DFT results

## tetragonal Na2KPO4 [I-42m, no. 121]
r2SCAN meta-GGA results
formation energy: -2.38 eV per atom

## GaN with 10^15.8 magnesium dopant atoms per cubic centimetre, synthesized at 850 °C with the anion share set to 1
Our DFT code (r2SCAN) results
Fermi level at 300 K: 0.259 eV
acceptor level: 0.218 eV

## MoSeBr [F-43m]
mBJ results
theoretical excess of the least direct gap over the band gap in mBJ: 0.00 eV

## Li4NCl [R-3m]
r2SCAN meta-GGA results
formation energy: -1.01 eV per atom

## orthorhombic W8Si16H [Pmm2, no. 25], spin polarisation off
r2SCAN meta-GGA results
formation energy: -0.23 eV per atom

## SiHMeCl(NMe2), 150 °C
PySCF (B3LYP, small basis) results
reaction energy on oxide: -0.58 eV
log10 of the selectivity for oxide: 5.82

## GaAs with 40% AlAs, doped with 10^19 cm⁻³ Mg, grown at 650 °C with anion share 0.3
VASP (PBEsol) results
log10 of the holes per cm³: 19.00
acceptor level: 0.0352 eV
log10 of the compensating charge per cm³: 15.57
supersaturation: 0.0917 eV

## GaIn3As4 at −1.5% strain
HSE with spin-orbit coupling, exact exchange interpolated by composition results
height of the lowest X or L valley: 0.571 eV

## monoclinic Na4SiO4 [C2/c, no. 15]
r2SCAN meta-GGA results
magnetic moment: 0.00 μB per atom

## BaAg2Ge2 [I4/mmm]
r2SCAN meta-GGA results
density: 7.20 g/cm³
energy above competing phases: 17 meV/atom
cohesive energy: 3.47 eV/atom
states at Fermi level: 0.35 per eV per atom

## tetragonal CdAg5Eu [I-4m2, no. 119]
r2SCAN meta-GGA results
density: 9.31 g/cm³
energy above competing phases: -2 meV/atom
cohesive energy: 2.70 eV/atom
states at Fermi level: 0.48 per eV per atom

## orthorhombic BaCsI3 [Cmcm, no. 63]
a calculation of Eu²⁺'s light (r2SCAN+U ΔSCF and a learned potential's force constants) results
width of Eu²⁺'s emission band at 300 K: 155 meV

## Nb7B4C4 [Immm]
r2SCAN meta-GGA results
formation energy: -0.76 eV per atom

## KMgHf2Se6 [P-62m]
a learned potential, on a structure that the potential relaxed and DFT didn't results
volume by a learned potential, on a structure that it relaxed and DFT didn't: 27.14 Å³ per atom
formation energy by a learned potential, on a structure that it relaxed and DFT didn't: -1.362 eV per atom
energy above rivals by a learned potential, on a structure that it relaxed and DFT didn't: 134 meV per atom

## rhombohedral ThNF [R-3m, no. 166], (0001) surface plane
band alignment in G0W0 (on r2SCAN's bands) results
ionisation energy by G0W0 at the most stable face: 4.92 eV
electron affinity by G0W0: 1.10 eV

## Ti on MgS-capped GaAs(110) (cap thickness: 3 atomic layers)
GGA-PBEsol results
log10 of the density of mid-gap states: 12.55 per eV and cm²
work of separation: 1.36 J/m²
pinning slope S: 0.44

## WS2 with 10^20.6 niobium dopant atoms per cubic centimetre, synthesized at 1100 °C with the anion share set to 0.7
VASP (PBEsol with hybrid band edges) results
remark: in holes, at the solubility limit
log10 of the doping limit per cm³: 20.44

## type-A NiSi2/Si interface with Pt first and a doping concentration of 3 × 10²⁰ cm⁻³
Our DFT code (PBE) results
work of separation: 1.86 J/m²
Fermi level's depth in the slab's own bands: 0.00 eV
log10 of the p-type contact resistivity: -8.99 Ω cm²

## cubic Al7CuAs8 [F-43m, no. 216], (111) surface plane
r2SCAN meta-GGA results
surface energy: 0.97 J/m²

## BSe [R-3m]
r2SCAN+rVV10 results
formation energy: -0.23 eV per atom

## hexagonal RbSb4O6I [P6/mmm, no. 191], (11-20) surface plane
band alignment in G0W0 (on r2SCAN's bands) results
ionisation energy by G0W0: 6.21 eV
electron affinity by G0W0: 2.05 eV

## tetragonal SnZn2S4 [I-42m, no. 121]
r2SCAN+rVV10 results
theoretical band gap: 2.13 eV

## Al2O3: α-Al2O3 with 1 F and 2 O added, in charge state −1, structure 56622f
r2SCAN meta-GGA results
energy from the start: -0.84 eV

## orthorhombic ZrAsS [Immm, no. 71]
r2SCAN meta-GGA results
density: 5.67 g/cm³
energy above competing phases: -39 meV/atom
cohesive energy: 5.25 eV/atom
states at Fermi level: 0.20 per eV per atom

## hexagonal PtLi2Si3 [P6_3/mmc, no. 194]
r2SCAN meta-GGA results
density: 5.64 g/cm³
energy above competing phases: -57 meV/atom
cohesive energy: 4.33 eV/atom
states at Fermi level: 0.03 per eV per atom

## orthorhombic InCsBr2 [Cmcm, no. 63]
r2SCAN+rVV10 results
density: 4.37 g/cm³
cohesive energy: 2.91 eV/atom

## ThSiO4 [I41/amd]
G0W0@r2SCAN results
theoretical band gap by G0W0: 8.76 eV

## monoclinic PtK2F4 [C2/m, no. 12]
r2SCAN+rVV10 results
density: 4.96 g/cm³
energy above competing phases: 69 meV/atom
cohesive energy: 3.98 eV/atom

## MoS2 with 10^19.3 nitrogen dopant atoms per cubic centimetre, synthesized at 800 °C with the anion share set to 1
VASP (PBEsol) results
log10 of the holes per cm³: 17.25
log10 of the solubility per cm³: 14.94
supersaturation: 0.991 eV

## AlAs
HSE06+D3 results
theoretical band gap: 2.04 eV
experimental value: band gap 2.2 eV (0 K)

## orthorhombic PdTmAs [Pnma, no. 62]
r2SCAN meta-GGA results
density: 10.46 g/cm³
energy above competing phases: 9 meV/atom
states at Fermi level: 0.02 per eV per atom

## SiO2: α-quartz with 1 N and 2 H added, and 1 O removed, structure 2ded11
Our DFT code (PBEsol) results
energy from the start: -0.83 eV